First-principles data

According to r²SCAN+rVV10 with HSE06 band edges, the CoAl (110)–4H-type SiC (11−20) interface has an electron barrier of 1.46 eV.
At the r²SCAN+rVV10 with HSE06 band edges level, a Tm2O3 (110) [Ia-3]/ZrO2 (110) [Fm-3m] heterostructure (remark: 4f levels left out) shows a valence offset (film less substrate) of -0.40 eV and a conduction offset (film less substrate) of 0.25 eV.
According to r²SCAN with HSE06 band edges, Na/InGaP2 (001) (remark: this method failed a lab check: a barrier's change between two contacts on one III–V crystal; this method failed a lab check: a barrier's change between two nitrides or other such compounds on Si or Ge) has an electron barrier of 0.64 eV and a hole barrier of 1.09 eV.
According to r²SCAN+rVV10 with HSE06 band edges, a Si (100) [Fd-3m]/Bi2GeO5 (100) [Cmc2_1] heterostructure has a valence offset (film less substrate) of 2.19 eV.
According to r²SCAN, B substituting for Si at the CoSi(001)/Si(001) interface (1.35×10¹⁴ cm⁻²) (remark: the contact is strongly strained; an idealized interface; this method failed its lab check) has an energy relative to the main interface site (in place of Si, in the interior of Si) of 0.75 eV, an energy relative to the main interface site (in place of Si, in the sixth atomic layer of Si) of 0.62 eV, an energy relative to the main interface site (in place of Si, in the third atomic layer of Si) of 0.39 eV, an energy relative to the main interface site (in place of Si, in the second atomic layer of Si) of 0.08 eV, an energy relative to the main interface site (in place of Si, in the first atomic layer of Si) of 0.00 eV and an energy relative to the main interface site (in place of Si, in the interior of CoSi) of 1.19 eV.
At the r²SCAN+rVV10 with HSE06 band edges level, a film of WP2 (010) [Cmc2_1] on Na3Sb (10-11) [P6_3/mmc] (remark: this method failed a lab check: a barrier's change between two metals on one substrate) shows an electron barrier of 0.26 eV and a hole barrier of 0.63 eV.
At the r²SCAN level, Ga3Ru deposited on amorphous Al2O3 (remark: a learned potential made the glass) shows a work function of the parted electrode of 4.193 eV and a unrelaxed work of separation of 0.757 J/m².
According to r²SCAN, crystalline Ru3Ni deposited on amorphous HfO2, with 7 O/nm² at the interface (remark: a learned potential made the glass; this method failed its lab check) has an effective work function of 5.426 eV.
According to r²SCAN+rVV10 with HSE06 band edges, an YFeO3 (110) [Pnma]/Si2N2O (110) [Cmc2_1] heterostructure has a valence offset (film less substrate) of -0.53 eV and a conduction offset (film less substrate) of -3.55 eV.
According to r²SCAN+rVV10 with HSE06 band edges, I4/mmm WSi2(001) on P-4m2 AlInAs2(100) [zincblende (110)] (remark: this method failed a lab check: a barrier's change between two metals on one substrate) has an electron barrier of 0.66 eV and a hole barrier of 0.74 eV.
At the r²SCAN+rVV10 with HSE06 band edges level, a HfZrO4 (001) [P-1] [baddeleyite (001)]/BaSiF6 (10-10) [R-3m] heterostructure shows a valence offset (film less substrate) of 3.02 eV and a conduction offset (film less substrate) of -1.93 eV.
At the r²SCAN level, amorphous Ca0.8B0.2O1.1 in contact with GaN (remark: a learned potential made the glass) shows an insulator density of 2.737 g/cm³ and an insulator's optical permittivity of 2.971.
At the r²SCAN+rVV10 level, Fm-3m Ni(111) on Fmmm Rb2P3(111) (remark: this method failed a lab check: work of separation) shows a work of separation of 1.47 J/m².
At the r²SCAN level, Ti-site Y at the interface of TiSi2(010) (C54 structure) with silicon (001) (1.35×10¹⁴ cm⁻²) (remark: an idealized interface; this method failed its lab check) shows a shift of the electron barrier (doped less clean) of -0.04 eV.
At the r²SCAN+rVV10 level, the Pt (111)–quartz-type SiO2 (0001) interface (remark: this method failed a lab check: a work of adhesion's change between two substrates) shows a work of separation of 0.40 J/m², a work of adhesion (at most twice the metal's surface energy) of 0.40 J/m² and a contact angle of 144 degrees.
According to r²SCAN, Gd/InAlAs2 (001) has an interface energy of -3.51 J/m².
At the r²SCAN+rVV10 level, Pnma GeSe(100) on I-42d AgAlSe2(103) shows a work of separation of 0.32 J/m², a shortest distance across of 2.54 Å and an interface dipole of -0.58 eV.
According to r²SCAN+rVV10 with HSE06 band edges, a film of Ti5Si3 (10-10) [P6_3/mcm] on Ba4Sb2O (001) [I4/mmm] (remark: this method failed a lab check: a barrier's change between two metals on one substrate) has an electron barrier of -0.07 eV and a hole barrier of 1.02 eV.
According to r²SCAN+rVV10, the Ag (001)–AlF3 (10−10) interface has a spacing of 2.48 Å.
At the r²SCAN+rVV10 with HSE06 band edges level, Pm-3m NiAl(110) on Pnma CuSbS2(001) (remark: this method failed a lab check: a barrier's change between two metals on one substrate) shows an electron barrier of 0.55 eV and a hole barrier of 1.08 eV.
According to HSE06 + SOC, the junction between InAs and In0.75Ga0.25As (substrate: InAs(001)) has an electron barrier from the first layer into the second of 0.002 eV, a hole barrier from the first layer into the second of -0.077 eV, a calculated first layer's gap of 0.300 eV and a calculated second layer's gap of 0.226 eV.
According to r²SCAN, amorphous Al0.6Zn0.4O1.3 in contact with 4H-SiC (remark: a learned potential made the glass) has an insulator density of 3.602 g/cm³ and an insulator's optical permittivity of 2.885.
According to r²SCAN+rVV10, Sb2Te (0001) [P-3m1] on top of VTc (111) [Pm-3m] has a work of separation of 3.09 J/m², a shortest distance across of 2.68 Å and a contact potential of -0.02 eV.
According to r²SCAN+rVV10, R-3m Bi2Te3(0001) on Cmc21 Ag5SbS4(010) has a work of separation of 0.25 J/m², a shortest distance across of 3.40 Å and an interface dipole of -0.28 eV.